Compound & Case & Method & Remark & Result \\
\hline
(101)-oriented α-cristobalite SiO2 with a single-silanol surface concentration of 4.9 × 10¹⁴ cm⁻² & C atom (in a molecule with no bond to the surface; bonded to 3 H and C; one of 3 alike) of intact adsorbed (3-aminopropyl)triethoxysilane, at a coverage of 0.61/nm² & PBEsol ΔSCF on r2SCAN+rVV10 geometries & its lab check passed, but had no case like this & binding energy Eb of the carbon 1s level with respect to the vacuum level of the surface without adsorbates (calibrated to one measured line) 290.17 eV \\
hydroxylated monoclinic ZrO2(-111), with 4.5 bridging OH per nm² & C atom (in C2F3O2; bonded to 3 F and C) of the adsorbed product of the step OH* + CF3COOH → O2CCF3* + H2O, coverage 0.75 per nm² & PBEsol ΔSCF on r2SCAN+rVV10 geometries & its lab check passed, but had no case like this; the product may have lower forms & binding energy Eb of the carbon 1s level with respect to the vacuum level of the surface without adsorbates (calibrated to one measured line) 297.08 eV \\
Si(100)-(2×1), with one H on each dimer atom & C atom (in C3H9HfO3; bonded to 3 H and O; one of 3 alike) of the adsorbed product of the step Si-H* + Hf(OMe)4 → Si-Hf(OMe)3* + MeOH, coverage 0.85 per nm² & r2SCAN ΔSCF on r2SCAN+rVV10 geometries & its lab check passed, but had no case like this; the product may have lower forms & binding energy Eb of the carbon 1s level with respect to the vacuum level of the surface without adsorbates (calibrated to one measured line) 291.61 eV \\
Mo(110)-(2×1) with 0.5 ML of O in threefold hollow sites & C atom (bonded to 3 H and O; C-O 1.45 Å; one of 2 alike) of intact adsorbed Hf(OMe)4, at a coverage of 0.89/nm² & RPBE ΔSCF on r2SCAN+rVV10 geometries & its lab check passed, but had no case like this & binding energy Eb of the carbon 1s level with respect to the Fermi energy after calibration to one experimental line 285.79 eV \\
β-Si3N4(0001) surface with 6.0 NH2 and 6.0 NH groups per nm² & C atom (in C6H20N4Ta; bonded to 3 H and N; one of 6 alike) of the adsorbed product of the step N-Ta(NMe2)4* + NH3 → N-Ta(NH2)(NMe2)3* + HNMe2 (earlier: Ta(NMe2)5 binds at N-H and loses NMe2 as HNMe2), at a coverage of 0.67/nm² & HSE06 ΔSCF on r2SCAN+rVV10 geometries & its lab check passed, but had no case like this; the product may have lower forms & binding energy Eb of the carbon 1s level with respect to the vacuum level of the surface without adsorbates (calibrated to one measured line) 289.81 eV \\
Ru(0001), with a quarter layer of O in hcp hollows (2×2) & C atom (in C7H9Ru; bonded to 3 H and C) of the adsorbed product of the step Ru(EtCp)2 → Ru(EtCp)* + EtCp*, coverage 0.99 per nm² & r2SCAN ΔSCF on r2SCAN+rVV10 geometries & its lab check passed, but had no case like this; the product may have lower forms & binding energy Eb of the carbon 1s level with respect to the Fermi energy after calibration to one experimental line 284.95 eV \\
hydroxylated m-HfO2(-111) with terminal and bridging OH coverages of 2.3 and 2.3 nm⁻² & C atom (in C10H24MoN3; bonded to 3 H and C; 3.7 Å above the adsorbate-free surface's top heavy atom; one of 3 alike) of the adsorbed product of the step O-H* + Mo(NtBu)2(NMe2)2 → O-Mo(NtBu)2(NMe2)* + HNMe2, at a coverage of 0.76/nm² & r2SCAN ΔSCF on r2SCAN+rVV10 geometries & its lab check passed, but had no case like this; the product may have lower forms & binding energy Eb of the carbon 1s level with respect to the vacuum level of the surface without adsorbates (calibrated to one measured line) 290.15 eV \\
bare Ir(111) & C atom (bonded to 3 H and C; one of 4 alike) of intact adsorbed Si(OEt)4, coverage 0.98 per nm² & PBEsol ΔSCF on r2SCAN+rVV10 geometries & its lab check passed, but had no case like this & binding energy Eb of the carbon 1s level with respect to the Fermi energy after calibration to one experimental line 284.45 eV \\
amorphous Al2O3 with 7.2 OH per nm² & C atom (in C2H4O; bonded to 3 H and C) of reacted MeCHO (bonded to the surface, from which H2O came loose), coverage 0.90 per nm² & PBEsol ΔSCF on r2SCAN+rVV10 geometries & one small patch, and a learned potential made the glass; the surface is metastable, as it has a lower form; other products may be lower & binding energy Eb of the carbon 1s level with respect to the vacuum level of the surface without adsorbates (calibrated to one measured line) 289.79 eV \\
clean RuAl(110) & C atom (bonded to F and 2 C, and to Ru of the surface; one of 2 alike) of intact adsorbed hexafluorobutadiene, at a coverage of 1.00/nm² & PBEsol ΔSCF on r2SCAN+rVV10 geometries & its lab check passed, but had no case like this; at best metastable, as a reacted form is lower & binding energy Eb of the carbon 1s level with respect to the Fermi energy after calibration to one experimental line 286.12 eV \\